Compound	Space group	System	Theory	Result
Fe2Pd6Au	No. 69	AFM, alternating (100) planes	r²SCAN-L	density of states within about 0.4 eV of the Fermi level 0.923 states/eV per atom; largest spin moment on one atom 3.268 μB
Ti4CdAg	Pmmn	-	DFT (PBEsol)	density of states within about 0.4 eV of the Fermi level 0.843 states/eV per atom; shear modulus (Hill average) 41.52 GPa; Young's modulus (Hill average) 110.9 GPa; Poisson's ratio (Hill average) 0.335; longitudinal speed of sound in a polycrystal 5.008 km/s; transverse speed of sound in a polycrystal 2.495 km/s
TaNb2WS8	No. 44	at the lattice parameters of TaNb2WSe8	rev-vdW-DF2	density of states within about 0.4 eV of the Fermi level 0.611 states/eV per atom
WHfS2Te2	P-3m1	at 4.5 GPa	r²SCAN+rVV10	density of states within about 0.4 eV of the Fermi level 0.419 states/eV per atom
MgSiB4	No. 71	-	DFT (PBEsol)	density of states within about 0.4 eV of the Fermi level 0.154 states/eV per atom; energy relative to the P6/mmm order -12.69 meV/atom
Pt3O8	No. 148	+2% (0001) biaxial strain, out-of-plane dimension fixed	r2SCAN meta-GGA	density of states within about 0.4 eV of the Fermi level 0.636 states/eV per atom; energy relative to the unstrained cell 7.375 meV/atom; mean in-plane stress, positive in tension 5.674 GPa
TaSn3SSe7	No. 156	+1% biaxial strain parallel to (0001)	SCAN	density of states within about 0.4 eV of the Fermi level 0.216 states/eV per atom
TiNb3S8	P-3m1	-1% biaxial strain in the (0001) plane	DFT-LDA	density of states within about 0.4 eV of the Fermi level 0.496 states/eV per atom
NbMoTe4	No. 164	+2% (0001) biaxial strain, out-of-plane dimension fixed	GAM	density of states within about 0.4 eV of the Fermi level 0.472 states/eV per atom
Ru2PdNi3GeSi2	No. 40	6 GPa	DFT (PBEsol)	density of states within about 0.4 eV of the Fermi level 0.585 states/eV per atom
Sc2FeZn4Ge2	No. 139	AFM, alternating (001) planes	DFT (PBEsol)	density of states within about 0.4 eV of the Fermi level 0.477 states/eV per atom; largest spin moment on one atom 2.142 μB; energy relative to the ferromagnetic start -4.39 meV per Fe atom
Sn4Zn2S3Se3	C2/m	on the lattice of Pb4Zn2S3Se3	r2SCAN meta-GGA	density of states within about 0.4 eV of the Fermi level 0.082 states/eV per atom